Simulation summary

Calculations on the (110) surface plane of PtPdNi2 (Pmmm) (8.7 Å film) with LDA yield a magnetic moment of 0.50 μB/atom.

With PBE, we obtain for Ba4Cu2O3S3 (P1) a lattice parameter along the a axis of 4.011 Å, a cell parameter along the b axis of 8.066 Å and a cell parameter along the c axis of 8.951 Å.